Computed values

Crystal & Case & Functional & Remark & Oxygen-17 quadrupolar coupling C_Q [MHz] \\
\hline
amorphous InGaZnO4 (cooled at 270 K/ps) & O atom (bonded to 1 In, 1 Ga and 2 Zn at 1.83 to 2.24 Å), defect-free, quenched sample 3 & r2SCAN with semicore states & such values missed their lab check; a learned potential made the glass & 2.78 \\